Simulation summary

Crystal	Space group	System	Method	Remark	Result
wurtzite aluminum nitride	#186	defect pair of a Sc-on-Al substitution and a B-on-Al substitution, in the q = 0 charge state	r²SCAN	such values missed their lab check	initial-state N 1s core-level binding energy shift relative to the pristine crystal for an atom 1.0 Å from the defect center 0.05 eV; N 1s binding energy shift from the defect-free crystal in the initial-state approximation, for one atom 2.3 Å from the defect centre (lower value of 2 site types at this distance) 0.29 eV; initial-state N 1s core-level binding energy shift relative to the pristine crystal for an atom 2.3 Å from the defect center (higher value of 2 inequivalent site types at that distance) 0.38 eV; N 1s binding energy shift from the defect-free crystal in the initial-state approximation, for one atom 2.6 Å from the defect centre (lower value of 2 site types at this distance) -0.28 eV; initial-state N 1s core-level binding energy shift relative to the pristine crystal for an atom 2.6 Å from the defect center (higher value of 2 inequivalent site types at that distance) -0.13 eV; initial-state N 1s core-level binding energy shift relative to the pristine crystal for an atom 3.1 Å from the defect center 0.30 eV
h-boron nitride	-	defect pair of interstitial H and a B vacancy defect, using measured cell parameters, net charge -2	r²SCAN	such values missed their lab check	initial-state N 1s core-level binding energy shift relative to the pristine crystal for an atom 3.1 Å from the defect center -1.88 eV; initial-state N 1s core-level binding energy shift relative to the pristine crystal for an atom 4.0 Å from the defect center -2.05 eV; initial-state N 1s core-level binding energy shift relative to the pristine crystal for an atom 4.1 Å from the defect center -2.06 eV